First-principles data

r2SCAN+rVV10 predicts that Y5AuTe4 in I4/m has a N(E_F) of 0.28 per eV per atom.
DFT-r2SCAN gives CuPd5Mg2 in Pbam a N(E_F) of 0.45 per eV per atom.